{"formula": "short-circuited MIM structure (insulator: wurtzite AlN(0001), electrodes: MoSi2(110))", "case": "8 cation planes thick, tetragonal MoSi2 strained to fit the film, abrupt single-domain model, polarized from bottom to top, with one N moved from the film's outermost layer into the electrode at the top interface, one per 75 Å², neutral cell", "xc": "r²SCAN+rVV10", "remark": "not checked against measurements; an electrode reconstructed", "nearest N-to-vacancy distance (relaxed) [angstrom]": 2.92, "nearest Mo-to-vacancy distance (relaxed) [angstrom]": 2.68, "nearest Al-to-vacancy distance (relaxed) [angstrom]": 1.90, "distance from the moved N to the nearest Si (after relaxation) [Å]": 1.78, "distance from the moved N to the nearest Mo (after relaxation) [Å]": 2.06}
{"formula": "(0001)-oriented wurtzite AlN between shorted (111)-oriented aluminum electrodes", "case": "8 cation planes thick, fcc Al strained to fit the film, abrupt single-domain model, polarized from bottom to top, with one N moved from the film's outermost layer into the electrode at the bottom interface, one per 58 Å², neutral cell", "xc": "r²SCAN+rVV10", "remark": "not checked against measurements; an electrode reconstructed", "nearest N-to-vacancy distance (relaxed) [angstrom]": 2.94, "nearest Al-to-vacancy distance (relaxed) [angstrom]": 1.77, "distance from the moved N to the nearest Al (after relaxation) [Å]": 1.89}